When BaSrCa2Zn [P4/mmm] is calculated with HSE06, the calculated band gap is 0.0 eV.